Substitutional V on the Si site at the Si core of a Lomer dislocation in cubic carborundum [F$\bar{4}$3m, no. 216] (Burgers vector 1/2⟨110⟩, line along ⟨110⟩, glide plane (001), core structure: 5/7 ring, one defect per 12.3 Å of line) was studied in r2SCAN meta-GGA (remark: not checked against measurements; the crystal between the cell's cores is strongly sheared), where its charge transition level ε(+1/0) at the dislocation core, relative to the bulk VBM equals 0.68 eV, its charge transition level ε(0/-1) at the dislocation core, relative to the bulk VBM equals 1.55 eV and its bulk defect level (+1/0) above E$_v$ equals 1.07 eV. The band of the symmetric Ir-N stretch of NH2 bonded to two Ir (2 modes per cell) at the reacting site after the step N2H4 → NH2* + NH2* (N2H4 dissociates at its N-N bond) on uncovered (111) face of iridium (cell area 1.0 nm²) was studied in r²SCAN+rVV10 (remark: such values missed their lab check in r2SCAN+rVV10; the product may have lower forms), where its intensity-weighted mean harmonic frequency equals 546 1/cm and its ν̃_harm with H replaced by ²H equals 512 1/cm. Ni(C$_2$H$_5$)Cl(ads) → Ni(C$_2$H$_4$)Cl(ads) + H(ads) on Al-terminated Ni$_2$Al$_3$(10$\bar{1}$1) was studied in rev-vdW-DF2 (remark: this method missed its lab check; the barrier may be too low, as DFT didn't follow the whole path), where its E$_{TS}$ − E$_{IS}$, with the adsorbed reactant as initial state equals 0.32 eV. a shorted capacitor of polar (Pca21) Hf0.5Zr0.5O2 (001) on Ti-ended TiN(111) and under Nb-ended NbN(111) (8 cation planes thick, ordered alloy, rock-salt TiN and rock-salt NbN strained to fit the film, abrupt single-domain model, polarization counted from cubic fluorite, polarized away from the top interface, planes counted from the interface that the polarization points away from) was studied in r²SCAN+rVV10 (remark: not checked against measurements; an electrode reconstructed; the film became distorted at an interface), where its plane-resolved DOS at E = E$_F$ in cation plane no. 1 equals 0.21 per eV per cation, its plane-resolved DOS at E = E$_F$ in cation plane no. 2 equals 0.016 per eV per cation, its plane-resolved DOS at E = E$_F$ in cation plane no. 3 equals 0.0016 per eV per cation, its plane-resolved DOS at E = E$_F$ in cation plane no. 4 equals 0.00028 per eV per cation, its plane-resolved DOS at E = E$_F$ in cation plane no. 5 equals 0.0010 per eV per cation and its plane-resolved DOS at E = E$_F$ in cation plane no. 6 equals 0.013 per eV per cation.